DFT results

- NbMoSi2C4 in P3m1, trigonal, P3m1-ordered, unlike-pair fraction 30%: HSE (remark: doubtful: it includes the strain energy of another functional's geometry) energy relative to the P3m1 order with 40% unlike pairs -65.64 meV/atom
- Ga4N2PAs in P3m1, P3m1 order with 10% unlike pairs: PBEsol+D3(BJ) (remark: doubtful: it includes the strain energy of another functional's geometry) energy relative to the P3m1 order with 40% unlike pairs -22.28 meV/atom
- In4NP2Sb in P3m1, trigonal, P3m1-ordered, unlike-pair fraction 20%: HSE (remark: doubtful: it includes the strain energy of another functional's geometry) energy relative to the P3m1 order with 40% unlike pairs -0.703 meV/atom
- ZrMoSi2C4 in P3m1, P3m1 order with 10% unlike pairs: mBEEF (remark: doubtful: it includes the strain energy of another functional's geometry) energy relative to the P3m1 order with 40% unlike pairs -101.1 meV/atom